Calculated properties

Formula	Symmetry	Case	Method	Result
orthorhombic Ni2SiGe	Pmc21	-	DFT-PBE	lattice parameter a 3.451 Å; b lattice parameter 5.729 Å; cell parameter along the c axis 5.250 Å; volumetric mass density 6.978 g/cc; mean nearest-neighbour distance 2.317 Å; d_min(Ge–first shell) 2.345 Å
monoclinic AlB4N5	Cm	under 4 GPa	rev-vdW-DF2	lattice parameter a 9.663 Å; b lattice parameter 2.595 Å; cell parameter along the c axis 8.121 Å; volumetric mass density 2.700 g/cc; mean nearest-neighbour distance 1.464 Å; d_min(Al–first shell) 1.725 Å